Computed values

When Ga substituting for Sn in Ni3Sn in P63/mmc (1 in 6) is calculated with r2SCAN+SOC (remark: doubtful: it includes the strain energy of another functional's geometry), the substitution energy is -0.38 eV.
We ran DFT (LDA) on N substituting for Ge (site 2 of 4) in SnGe5 in C2221 (1 in 20) and found that its substitution energy is 1.49 eV.
When Fe at the Cu position (Fe_Cu) in ZnCuBa2 in P63/mmc (site fraction 1/8) is calculated with DFT (r2SCAN) (remark: doubtful), the substitution energy is 1.19 eV.
We ran DFT (r2SCAN) on Au at the Hg position (Au_Hg) (site 2 of 2) in Hg3SnSe4 in I-42m (site fraction 1/12) and found that its substitution energy is 0.48 eV.